DFT results

compound & system & theory & remark & result \\
\hline
CoCp(CO)2 adsorbed on fluorinated monoclinic HfO2(-111), with 18.3 F per nm² & molecular adsorption, coverage 0.76 nm⁻² & r2SCAN+rVV10 & the surface is metastable, as it has a lower form; a bond of the surface opens & total Bader charge summed over the adsorbate atoms, net of nuclear charge 0.10 e; E$_{vac}$(after adsorption) − E$_{vac}$(before adsorption) -0.85 eV \\
iPrOH adsorbed on amorphous Si3N4 with 4.3 NH2 and 4.3 NH per nm² & coverage 0.86 per nm², intact & r2SCAN+rVV10 & one small patch, and a learned potential made the glass; the surface is metastable, as it has a lower form & total Bader charge summed over the adsorbate atoms, net of nuclear charge -0.04 e; E$_{vac}$(after adsorption) − E$_{vac}$(before adsorption) 0.05 eV \\
N(CH$_3$)$_2$ adsorbed on the Al-terminated RuAl(100) surface & - & rev-vdW-DF2 & - & q$_{Bader}$(ads) -0.92 e; ΔΦ$_{ads}$ at an area of 1.07 nm² per adsorbate -0.19 eV; highest-frequency harmonic mode of the adsorbate 2937 1/cm \\
CH$_3$C(C)C(CH$_2$)(CH$_3$)O on the (0001) surface of ruthenium & - & rev-vdW-DF2 & - & q$_{Bader}$(ads) -1.18 e; ΔΦ$_{ads}$ at an area of 1.02 nm² per adsorbate -0.91 eV; highest-frequency harmonic mode of the adsorbate 3024 1/cm \\
SiHI adsorbed on Ni/Si-terminated NiSi(111) & - & rev-vdW-DF2 & - & q$_{Bader}$(ads) -0.07 e; ΔΦ$_{ads}$ at an area of 1.16 nm² per adsorbate 0.04 eV; highest-frequency harmonic mode of the adsorbate 2100 1/cm \\
H adatom on Mo(110) already carrying 1.1 C$_6$H$_6$ species/nm² & 1.75 nm² of surface per periodic cell & rev-vdW-DF2 & - & q$_{Bader}$(ads) -0.47 e; ΔΦ (after minus before adsorption) 0.00 eV; highest-frequency harmonic mode of the adsorbate 1132 1/cm \\
cyclo[CCCHCHCH] on Ru/Si-terminated CsCl-type RuSi(110) & - & rev-vdW-DF2 & - & q$_{Bader}$(ads) -1.45 e; ΔΦ$_{ads}$ at an area of 0.97 nm² per adsorbate -0.45 eV; highest-frequency harmonic mode of the adsorbate 3126 1/cm \\
O$_3$ on Cl/Rh(111) at an Cl precoverage of 6.0 atoms/nm² & 1.01 nm² of surface per periodic cell & rev-vdW-DF2 & an adsorbed state may be short-lived; it may split as it lands & q$_{Bader}$(ads) -0.75 e; ΔΦ (after minus before adsorption) 0.41 eV; highest-frequency harmonic mode of the adsorbate 787 1/cm \\
CH$_2$N adsorbed on the Al/Sc termination of Al$_3$Sc(111) & - & rev-vdW-DF2 & - & q$_{Bader}$(ads) -1.50 e; ΔΦ$_{ads}$ at an area of 1.16 nm² per adsorbate -0.12 eV; highest-frequency harmonic mode of the adsorbate 3073 1/cm \\
CH2CCHCCH2 adsorbed on Al/Rh-terminated RhAl(110) & - & rev-vdW-DF2 & - & q$_{Bader}$(ads) -1.58 e; ΔΦ$_{ads}$ at an area of 1.01 nm² per adsorbate -0.32 eV; highest-frequency harmonic mode of the adsorbate 3043 1/cm \\
atomic H adsorbed on α-quartz SiO2(10-10) with 7.6 vicinal silanols per nm² & surface concentration 0.76E14 cm-2 & r2SCAN+rVV10 & - & total Bader charge summed over the adsorbate atoms, net of nuclear charge 0.01 e; E$_{vac}$(after adsorption) − E$_{vac}$(before adsorption) -0.01 eV; unsigned net spin moment of the adsorbate by Hirshfeld population analysis 0.87 μ_B \\
Ti(OtBu)4 adsorbed on hydroxylated α-Al2O3(0001), with 15.3 bridging OH per nm² & molecular adsorption, coverage 0.73 nm⁻² & r2SCAN+rVV10 & - & total Bader charge summed over the adsorbate atoms, net of nuclear charge 0.00 e; E$_{vac}$(after adsorption) − E$_{vac}$(before adsorption) -0.18 eV \\
O adatom on Si-terminated Mo$_5$Si$_3$(110) & - & rev-vdW-DF2 & - & q$_{Bader}$(ads) -1.34 e; ΔΦ$_{ads}$ at an area of 1.01 nm² per adsorbate 0.03 eV; highest-frequency harmonic mode of the adsorbate 494 1/cm \\
HNMe2 adsorbed on bare AlN(10-10) & molecular adsorption, coverage 1.08 nm⁻² & r2SCAN+rVV10 & - & total Bader charge summed over the adsorbate atoms, net of nuclear charge -0.06 e; E$_{vac}$(after adsorption) − E$_{vac}$(before adsorption) -0.98 eV \\
CF3C(O)CC(CF3)O adsorbed on Ir(111) & - & rev-vdW-DF2 & - & q$_{Bader}$(ads) -0.76 e; ΔΦ$_{ads}$ at an area of 1.61 nm² per adsorbate 0.07 eV; highest-frequency harmonic mode of the adsorbate 1446 1/cm \\
PH$_3$ on Si(111) whose top Si atoms each carry one H & molecular adsorption, coverage 0.87 nm⁻² & r2SCAN+rVV10 & - & total Bader charge summed over the adsorbate atoms, net of nuclear charge 0.00 e; E$_{vac}$(after adsorption) − E$_{vac}$(before adsorption) 0.07 eV \\